{"formula": "orthorhombic CaPtIn", "sg": "Pnma, No. 62", "case": "DFT-r2SCAN optimised structure, b0 < a0 < c0", "xc": "r2SCAN with spin–orbit coupling + Boltzmann transport with a constant mean free path", "remark": "the same calculation in r2SCAN missed its lab check; so anisotropic that a polycrystal's value can lie far from the mean", "apparent carrier conc. n_Hall at 295 K (from magnitude of avg. RH) [×10²² cm⁻³]": 4.67, "Hall mobility μH at 295 K per nanometer of mean free path [cm²/Vs]": 0.721}
{"formula": "organosilica glass (SiCOH) with Si:CH3 = 3:1 (model composition Si₃₀C₁₀O₅₅H₃₀)", "case": "one Cl2 molecule, lowest-energy solute site in one amorphous cell, centred 2.61 Å from the nearest atom of the solute-free host, minimum solute–host separation r(Cl–H) = 2.73 Å", "xc": "r2SCAN+rVV10", "remark": "not checked against measurements; the glass is a bond-switching model", "solution energy (relative to the free gas, negative if bound) [eV]": -0.51, "ZPE correction to the solution energy [eV]": 0.02}
{"formula": "P42/nmc tetragonal ZrO₂ containing 3.12% scandium and 3.12% tantalum on the metal sites", "case": "fully relaxed, single Zr₃₀ScTaO₆₄ SQS", "xc": "HSE06 on r2SCAN+rVV10 geometries", "remark": "the same calculation in r2SCAN+rVV10 missed its lab check", "E − E_Pca2_1 [meV per formula unit]": 33.9}
{"formula": "gas-phase reaction CoCl2(py) → CoCl2 + pyridine", "case": "py: pyridine", "xc": "a collision-limit estimate on ωB97M(2)//PBE0-D3(BJ)", "remark": "not checked against measurements", "log10 of the upper limit to the high-pressure-limit rate constant (s⁻¹) at 200 °C": 3.6, "log10 of the upper limit to the high-pressure-limit rate constant (s⁻¹) at 300 °C": 6.0, "log10 of the upper limit to the high-pressure-limit rate constant (s⁻¹) at 400 °C": 7.7}
{"formula": "unsupported 6-cation-layer (100) slab cleaved from ferroelectric o-HfO₂ (Pca21)", "case": "polar axis ∥ c, double-sided HF adsorption at 1 per 25 Å² per face", "xc": "r2SCAN+rVV10", "remark": "not checked against measurements; sensitive to the arrangement of H", "abs(E_vac(top face) − E_vac(bottom face)) [eV]": 0.00, "IP − IP_bare (each from the bulk valence band edge and averaged over both faces) [eV]": 0.04}
{"formula": "SiI3 adsorbed on Si-terminated PtSi(011) (axes b < a < c)", "xc": "rev-vdW-DF2", "remark": "a pose with a barely broken bond is lower; some starts fell apart, so it may be short-lived", "shortest Si_ads–Si_surf distance [Å]": 2.36, "longest I–Si bond in the adsorbed species [Å]": 2.49}
{"formula": "HfO₂ in the orthorhombic Pbcn structure with 6.25% Ca and 6.25% Mo substitution on the cation sublattice", "case": "fully relaxed, single Hf₂₈Ca₂Mo₂O₆₄ SQS", "xc": "r2SCAN+rVV10", "average Bader charge per Ca atom [e]": 1.59, "average Bader charge per Hf atom [e]": 2.73, "average Bader charge per Mo atom [e]": 2.89, "average Bader charge per O atom [e]": -1.33}
{"formula": "ZrO₂ (polar orthorhombic Pca2₁) doped with Sm on 18.8% of the cation sublattice and charge-balanced by vacancies on 4.69% of O sites", "case": "fully relaxed, single Zr₂₆Sm₆O₆₁ SQS", "xc": "r2SCAN+rVV10", "remark": "the polar phase is strongly distorted", "average Bader charge per Sm atom [e]": 2.20, "average Bader charge per Zr atom [e]": 2.68, "average Bader charge per O atom [e]": -1.36}
{"formula": "gaseous B2H6", "case": "name: diborane", "xc": "binary-encounter-Bethe (BEB) theory on Hartree-Fock orbitals with an ωB97M-V threshold", "remark": "not checked against measurements", "total electron impact ionisation cross-section at 15 eV [Å²]": 0.400, "total electron impact ionisation cross-section at 20 eV [Å²]": 1.89, "total electron impact ionisation cross-section at 30 eV [Å²]": 4.06, "total electron impact ionisation cross-section at 50 eV [Å²]": 5.66, "total electron impact ionisation cross-section at 70 eV [Å²]": 5.91, "total electron impact ionisation cross-section at 100 eV [Å²]": 5.64}
{"formula": "gas-phase reaction B(nPr)3 → B(nPr)2 + nPr", "xc": "PBE0-D3(BJ)", "remark": "not checked against measurements", "BDE at 298 K [kJ/mol]": 397.5, "ΔrS(298 K, 1 bar) [J/(mol K)]": 203}
{"formula": "amorphous gallium zinc oxide with an atomic Ga:Zn ratio of 5:1", "case": "O atom (bonded to 3 Ga; 3.41 Å from the defect) at interstitial H (charge -1; as H on metal; nearest metals Ga at 1.6 Å, Ga at 2.4 Å, Ga at 2.9 Å, Ga at 3.0 Å and Zn at 3.1 Å)", "xc": "r2SCAN", "remark": "not checked against measurements; a learned potential made the glass; usually not the lowest form at this charge; without the cell's charged background, about 0.2 eV higher per unit of positive charge; with the core hole its sign may differ", "initial-state oxygen 1s core-electron binding energy minus its mean value in the film without defects [eV]": 0.25, "initial-state contribution to the O 1s binding energy shift, referenced to the same atom with no defect present [eV]": -0.10}
{"formula": "non-crystalline In₂O₃", "case": "O atom (bonded to 4 In at 2.18 to 2.31 Å) (the lower in coupling of 2 such), pristine structure from quench run 4", "xc": "r2SCAN", "remark": "such values missed their lab check; a learned potential made the glass", "¹⁷O quadrupole coupling C_Q (eQV_zz/h) [MHz]": -1.70, "quadrupole asymmetry parameter η": 0.70}
{"formula": "H₂O(ads) on TiSi₂(021) (C49 structure, Si termination, a < c < b)", "xc": "detailed balance with unit sticking on rev-vdW-DF2", "remark": "this method missed its lab check on binding energies", "log10 k_des (s⁻¹) at 200 °C": 11.6, "log10 k_des (s⁻¹) at 300 °C": 12.1, "log10 k_des (s⁻¹) at 400 °C": 12.5}
{"formula": "reaction Si2H6* → 2 SiH3* on Si-terminated CoSi2(111) precovered with 16.1 Si per nm²", "case": "A = 1.12 nm²", "xc": "harmonic transition-state theory on rev-vdW-DF2", "remark": "this method missed its lab check on clean surfaces' barriers", "log10 of the rate constant of the forward reaction in s⁻¹ at 200 °C": 1.6, "log10 of the rate constant of the forward reaction in s⁻¹ at 300 °C": 3.4, "log10 of the rate constant of the forward reaction in s⁻¹ at 400 °C": 4.6, "log10 of the reverse rate constant in s⁻¹ at 300 °C, per site at unit coverages": -7.1, "log10 of the reactive uptake coefficient per gas-surface collision at T = 300 °C": -8.9}
{"formula": "aqueous-phase conversion of [Mo(OH)₃(H₂O)₃]⁺ to [Mo(OH)₄(H₂O)₂] with release of H⁺", "xc": "r2SCAN-D4/SMD//B3LYP-D4 with no outer waters and a literature proton hydration energy", "remark": "the same calculation in ωB97M-V/SMD missed its lab check; the method's mean absolute error on like measurements is 4.0 log units", "acid ionization constant (pK_a) at 25 °C": 3.0}
{"formula": "InMe3 adsorbed on a free monolayer of h-BN", "case": "molecular adsorption, coverage 0.74 nm⁻²", "xc": "r2SCAN+rVV10", "remark": "not checked against measurements", "energy of adsorption, negative when adsorption is favorable [eV]": -0.61}
{"formula": "Br-covered Ir(111) (3.9 Br atoms per nm² on the terrace)", "case": "etch step *IrBr2 + *Br → IrBr3(g) (the Ir is an adatom, and takes Br from the terrace), cell area 1.02 nm²", "xc": "RPBE//r2SCAN+rVV10", "remark": "not checked against measurements; a higher saddle may lie on the way; its electronic state is in doubt; the open-shell product is less sure; the saddle may be that of another motion", "effective activation energy Ea,eff (largest uphill climb from any state to a later one, desorption included) [eV]": 2.65}
{"formula": "α-cristobalite SiO2(101) with 4.9 single silanols per nm²", "case": "surface O atom (bonded to Si, and to Hf of the adsorbate; 0.3 Å below the adsorbate-free surface's top heavy atom) beside the adsorbed product of the step O-Hf(NEtMe)3* + H2Se → O-Hf(NEtMe)2(SeH)* + HNEtMe (earlier: Hf(NEtMe)4 binds at O-H and loses NEtMe as HNEtMe), coverage 0.61 per nm²", "xc": "HSE06 ΔSCF on r2SCAN+rVV10 geometries", "remark": "its lab check passed, but had no case like this; the product may have lower forms", "O 1s XPS peak position on a binding-energy scale zeroed at the adsorbate-free surface's vacuum level and calibrated with one measured line [eV]": 536.35, "O 1s binding energy shift relative to the substrate peak [eV]": -1.60}
{"formula": "aqueous cleavage of the Ta-N bond of TaO(OH)2-NHTaO(OH)2 (a cluster model of the oxidised surface of a nitride of Ta) by HO2⁻ (keeping its O-O bond)", "case": "3 additional explicit H₂O, etchant at 1 mol L⁻¹, path starting with binding of the new group at the metal center", "xc": "ωB97M-V/SMD//B3LYP-D4", "remark": "this method missed its lab check; a lower path may exist; the metal has fewer neighbors than in many solids, so may react far more easily than its film; the metal may hold too few waters; ωB97M-V's barriers on metals are below measured ones; forms with a further bridge, which can be much lower, were left out", "in vacuo electronic energy contribution to the free energy of activation at 25 °C [kJ/mol]": 89.9, "implicit solvation contribution to the free energy barrier at 25 °C [kJ/mol]": -36.7, "ΔZPVE term in ΔG‡ (25 °C) [kJ/mol]": 1.3, "ΔH‡_thermal (25 °C, excl. ZPE) [kJ/mol]": -0.9, "entropic barrier −TΔS‡ at 25 °C [kJ/mol]": 1.2}
{"formula": "cubic BeSe", "sg": "F4̄3m, No. 216", "case": "shear displacement of 1/2[11̄0] across the (111) slip plane, on the shuffle plane", "xc": "r2SCAN", "remark": "not checked against measurements", "unstable SFE with both in-plane and out-of-plane relaxation [mJ/m²]": 1311, "fractional slip displacement at the energy maximum, with lateral as well as normal relaxation": 0.5}
{"formula": "the reaction MoCp(CO)(NO)* → MoCp(CO)* + NO* on Mo(321)", "xc": "harmonic transition-state theory on RPBE//rev-vdW-DF2", "remark": "the barrier may be far too high, as the path may not begin at the reactant's lowest pose", "log10 of the rate constant of the forward reaction in s⁻¹ at 200 °C": 8.1, "log10 of the rate constant of the forward reaction in s⁻¹ at 300 °C": 9.0, "log10 of the rate constant of the forward reaction in s⁻¹ at 400 °C": 9.6, "log10 of the reverse rate constant in s⁻¹ at 300 °C, per site at unit coverages": 3.5}
{"formula": "an O vacancy holding two H in amorphous In-Ga oxide (In:Ga = 1:2)", "case": "mean over sites", "xc": "HSE06", "remark": "a learned potential made the glass; not checked against measurements", "reaction energy per H atom for vacancy filling by H₂ gas (negative if favourable), vacancy charge 0 empty and 0 filled, EF at the conduction band minimum [eV]": 0.14, "reaction energy per H atom for vacancy filling by H₂ gas (negative if favourable), vacancy charge +2 empty and 0 filled, EF at the conduction band minimum [eV]": 0.07}
{"formula": "w-AlN", "case": "point defect Ta_{Al}, defect conc. 1E20/cm³, zero charge, 2 unpaired e⁻", "xc": "PBEsol (partly with r2SCAN force constants) + T-matrix and Boltzmann transport", "remark": "the same calculation in r2SCAN missed its lab check; leaves out scattering by the defect's spin or reorientation", "mean rate of pure mass-difference scattering of phonons by defects at 2 THz [ns⁻¹]": 8.6, "mean rate of pure mass-difference scattering of phonons by defects at 3 THz [ns⁻¹]": 170, "mean rate of pure mass-difference scattering of phonons by defects at 4 THz [ns⁻¹]": 430, "mean rate of pure mass-difference scattering of phonons by defects at 6 THz [ns⁻¹]": 73, "mean rate of pure mass-difference scattering of phonons by defects at 8 THz [ns⁻¹]": 65, "mean rate of pure mass-difference scattering of phonons by defects at 12 THz [ns⁻¹]": 72}
{"formula": "gas-phase ion-pair formation e⁻ + Mo(MeCp)(CO)(NO) → Mo(MeCp)(CO)⁺ + NO⁻ + e⁻", "xc": "B2GP-PLYP-D3(BJ)//ωB97X-D3(BJ)", "remark": "not checked against measurements", "thermochemical threshold at 0 K [eV]": 10.20}